Calculated properties

When the gas-phase dissociative electron attachment e⁻ + InMe(NMe2)2 → InMe(NMe2) + NMe2⁻ is calculated with B2GP-PLYP-D3(BJ)//ωB97X-D3(BJ) (remark: not checked against measurements), the 0 K thermochemical threshold energy is 2.03 eV.

We ran r2SCAN+rVV10 on Sc-substituted polar orthorhombic ZrO₂ with Sc on 6.25% of cation sites, having compensating vacancies on 1.56% and uncompensated vacancies on 1.56% of its O sites (no applied stress, random alloy modelled by one Zr₃₀Sc₂O₆₂ SQS, single-domain, axis convention: 1 the longest axis, 3 parallel to P on the fluorite-referenced branch) (remark: not checked against measurements) and found that its stiffness tensor element c11 is 360 GPa, its stiffness tensor element c22 is 372 GPa, its stiffness tensor element c33 is 367 GPa, its stiffness tensor element c23 is 125 GPa, its stiffness tensor element c13 is 112 GPa and its stiffness tensor element c12 is 145 GPa.

When the reaction N-H* + HfCl4 → N-HfCl3* + HCl (first ligand exchange) on AlN(10-10) passivated with NH₂ on Al and H on N, one on each top-layer atom (lateral cell area of 0.93 nm²) is calculated with HSE06-D3(BJ)//r2SCAN+rVV10 (remark: not checked against measurements; other bonds change too), the reaction energy from separated reactants to separated products is -0.72 eV, the E(adsorbed products) − E(separated reactants), before desorption is -2.03 eV and the energy cost of desorbing the gaseous product from the surface is 1.31 eV.

When the Σ9 (771)/(-5-57)[1-10] asymmetric tilt grain boundary in fcc Cu is calculated with DFT-r2SCAN (remark: not checked against measurements; a lower structure may exist; may depend on the cell's size), the separation energy is 2.74 J m-2.